We ran ωB97M-V/SMD//B3LYP-D4 on the first saddle point along the Si–O bond-breaking path for Si(OSiH3)(OH)2-OSiH3 (SiO2 cluster model) + H2O in the aqueous phase (no further explicit waters, etchant at 1 mol/L, associative path; at this point: Si-O forms) and found that its Si-O Wiberg bond order (bond to the leaving group) is 0.63, its net atomic charge of the silicon centre from intrinsic atomic orbitals is 1.89 e, its intrinsic atomic orbital (IAO) charge of the departing oxygen is -1.03 e and its Wiberg index of the developing Si···O bond is 0.35.
We ran ωB97M-V/SMD//B3LYP-D4 on the fifth transition state in the aqueous cleavage of the Si-O bond of SiF3-OHf(OH)3 (a cluster model of a silicate of Hf) by water (3 further explicit waters, in pure water, associative path; at this point: Si-O breaks) and found that its Si-O Wiberg bond order (bond to the leaving group) is 0.07, its net atomic charge of the silicon centre from intrinsic atomic orbitals is 1.99 e and its intrinsic atomic orbital (IAO) charge of the departing oxygen is -0.83 e.
When the first intermediate along the water-hydrolysis pathway of the Si-O bond of Si(OSiH3)(OH)2-OH (SiO2 cluster) in aqueous solution (3 further explicit waters, in pure water, associative path; at this point: adduct) is calculated with ωB97M-V/SMD//B3LYP-D4, the Si-O Wiberg bond order (bond to the leaving group) is 0.69, the net atomic charge of the silicon centre from intrinsic atomic orbitals is 1.88 e and the intrinsic atomic orbital (IAO) charge of the departing oxygen is -0.88 e.
We ran ωB97M-V/SMD//B3LYP-D4 on the first intermediate in the aqueous cleavage of the Si-O bond of SiF3-OHf(OH)3 (a cluster model of a silicate of Hf) by F⁻ (3 further explicit waters, etchant at 1 mol/L, associative path; at this point: adduct) and found that its Si-O Wiberg bond order (bond to the leaving group) is 0.79, its net atomic charge of the silicon centre from intrinsic atomic orbitals is 2.01 e and its intrinsic atomic orbital (IAO) charge of the departing oxygen is -0.98 e.
When the first intermediate in the aqueous cleavage of the Si-O bond of SiF3-OSi(OH)3 (a cluster model of SiO2) by H2O2 (keeping its O-O bond) (3 further explicit waters, etchant at 1 mol/L, associative path; at this point: adduct) is calculated with ωB97M-V/SMD//B3LYP-D4, the Si-O Wiberg bond order (bond to the leaving group) is 0.68, the net atomic charge of the silicon centre from intrinsic atomic orbitals is 2.02 e and the intrinsic atomic orbital (IAO) charge of the departing oxygen is -1.02 e.
We ran ωB97M-V/SMD//B3LYP-D4 on the third transition state in the aqueous cleavage of the Si-O bond of Si(OH)3-OSiH3 (a cluster model of SiO2) by H3PO4 (1 further explicit water, etchant at 1 mol/L, associative path; at this point: Si-O breaks) and found that its Si-O Wiberg bond order (bond to the leaving group) is 0.16, its net atomic charge of the silicon centre from intrinsic atomic orbitals is 1.91 e and its intrinsic atomic orbital (IAO) charge of the departing oxygen is -0.87 e.
When the second intermediate of the SiF3–OSi(OH)3 cluster (modelling SiO2) during hydrolytic cleavage of its Si–O bond in water (2 further explicit waters, in pure water, associative path; at this point: adduct) is calculated with ωB97M-V/SMD//B3LYP-D4, the Si-O Wiberg bond order (bond to the leaving group) is 0.66, the net atomic charge of the silicon centre from intrinsic atomic orbitals is 2.02 e and the intrinsic atomic orbital (IAO) charge of the departing oxygen is -1.03 e.
When the first transition state in the aqueous cleavage of the Si-O bond of SiF3-OHf(OH)3 (a cluster model of a silicate of Hf) by HF with H3O⁺ (3 further explicit waters, etchant at 1 mol/L, its parts already together, associative path; at this point: Si-F forms) is calculated with ωB97M-V/SMD//B3LYP-D4, the Si-O Wiberg bond order (bond to the leaving group) is 0.83, the net atomic charge of the silicon centre from intrinsic atomic orbitals is 2.07 e, the intrinsic atomic orbital (IAO) charge of the departing oxygen is -0.94 e and the Wiberg index of the developing Si···F bond is 0.15.